DFT results

* tetragonal Sn2Zr9Hf in P4/mmm: r2SCAN C_abs/V of a small sphere in water (400–700 nm) 15 μm²/μm³, C_abs/V of a small sphere in water (700–1350 nm) 4.5 μm²/μm³
* La2Ir2Ge in C2/c: r2SCAN C_abs/V of a small sphere in water (400–700 nm) 12 μm²/μm³, C_abs/V of a small sphere in water (700–1350 nm) 4.9 μm²/μm³
* tetragonal Al2PtNi in P4/mmm: r2SCAN C_abs/V of a small sphere in water (400–700 nm) 19 μm²/μm³, C_abs/V of a small sphere in water (700–1350 nm) 9.3 μm²/μm³
* orthorhombic GaAu2Ag4 in Cmmm: r2SCAN C_abs/V of a small sphere in water (400–700 nm) 24 μm²/μm³, C_abs/V of a small sphere in water (700–1350 nm) 2.5 μm²/μm³
* hexagonal In3Zr5Mg in P63/mcm: r2SCAN C_abs/V of a small sphere in water (400–700 nm) 13 μm²/μm³, C_abs/V of a small sphere in water (700–1350 nm) 5.0 μm²/μm³
* monoclinic Bi5Ba4As2 in P2/m: r2SCAN+rVV10 C_abs/V of a small sphere in water (400–700 nm) 21 μm²/μm³, C_abs/V of a small sphere in water (700–1350 nm) 6.3 μm²/μm³
* monoclinic Bi4Pd2Rh in C2/m: r2SCAN C_abs/V of a small sphere in water (400–700 nm) 16 μm²/μm³, C_abs/V of a small sphere in water (700–1350 nm) 3.6 μm²/μm³
* tetragonal Ga5InZn in P4/mmm: r2SCAN C_abs/V of a small sphere in water (400–700 nm) 4.2 μm²/μm³, C_abs/V of a small sphere in water (700–1350 nm) 1.1 μm²/μm³
* Hf2GeSb in P63/mmc: r2SCAN C_abs/V of a small sphere in water (400–700 nm) 11 μm²/μm³, C_abs/V of a small sphere in water (700–1350 nm) 6.7 μm²/μm³
* orthorhombic Al6ZnRu5 in Immm: r2SCAN C_abs/V of a small sphere in water (400–700 nm) 17 μm²/μm³, C_abs/V of a small sphere in water (700–1350 nm) 6.6 μm²/μm³
* tetragonal Pt3PdRh2 in P4/mmm: r2SCAN C_abs/V of a small sphere in water (400–700 nm) 9.1 μm²/μm³, C_abs/V of a small sphere in water (700–1350 nm) 1.6 μm²/μm³
* hexagonal Pd12Ca in P6/mmm: r2SCAN C_abs/V of a small sphere in water (400–700 nm) 17 μm²/μm³, C_abs/V of a small sphere in water (700–1350 nm) 4.2 μm²/μm³
* orthorhombic HfCu2Ge in Cmcm: r2SCAN C_abs/V of a small sphere in water (400–700 nm) 12 μm²/μm³, C_abs/V of a small sphere in water (700–1350 nm) 4.0 μm²/μm³
* hexagonal CuNb4C2S in P-6m2: r2SCAN C_abs/V of a small sphere in water (400–700 nm) 14 μm²/μm³, C_abs/V of a small sphere in water (700–1350 nm) 4.3 μm²/μm³
* tetragonal Ag4Sc5Y in P4/mmm: r2SCAN C_abs/V of a small sphere in water (400–700 nm) 27 μm²/μm³, C_abs/V of a small sphere in water (700–1350 nm) 8.7 μm²/μm³
* tetragonal PtCoLa2C in P4/mmm: r2SCAN C_abs/V of a small sphere in water (400–700 nm) 18 μm²/μm³, C_abs/V of a small sphere in water (700–1350 nm) 6.4 μm²/μm³